{"compound": "BaSrAgGe", "space_group": "R3m", "method": "HSE06 hybrid DFT", "volume per atom [Å³/atom]": 40.0}
{"compound": "Li3Cu2", "space_group": "Fmmm", "method": "r2SCAN+SOC", "density of states within about 0.4 eV of the Fermi energy [states/eV per atom]": 0.336}
{"compound": "ZrCo2As2", "space_group": "I4/mmm", "method": "TPSS", "net magnetic moment μ [μB/atom]": 0.25}
{"compound": "In2SnO5", "space_group": "Cmcm", "method": "DD-RSH-CAM+SOC", "calculated smallest direct gap [eV]": 4.413}
{"compound": "LaH2I", "space_group": "P-3m1", "system": "strained +1.8% in shear between [11-20] and [0001]", "method": "DD-r2SCANH", "calculated bandgap energy [eV]": 3.66}
{"compound": "VPd2Ni2", "space_group": "C2/m", "method": "PET-OMat-S (machine-learned potential)", "Voigt–Reuss–Hill shear modulus [GPa]": 64.13, "E_VRH [GPa]": 172.2, "Poisson's ratio (Hill)": 0.343, "polycrystalline longitudinal sound velocity [km s⁻¹]": 5.248, "polycrystalline transverse sound velocity [km s⁻¹]": 2.568, "elastic Debye temperature θD [K]": 365.1}
{"compound": "Rb2SrOsO6", "space_group": "Fm-3m", "method": "MACE-MPA-0 (machine-learned potential)", "E_form [eV/atom]": -1.80}
{"compound": "KAuC2", "space_group": "P42/mmc", "system": "-2.4% biaxial strain in the (001) plane", "method": "r2SCAN meta-GGA", "calculated smallest direct gap [eV]": 2.030}